crystal & case & theory & remark & quadrupole coupling C_Q of ¹⁷O [MHz] & field-gradient asymmetry η \\
\hline
low-density a-InGaZnO₄ (ρ = 4.75 g/cm³) & O atom (bonded to 3 In and 1 Zn at 2.05 to 2.61 Å), quenched sample no. 8, free of defects & r2SCAN & such values missed their lab check; a learned potential made the glass & -2.79 & 0.80 \\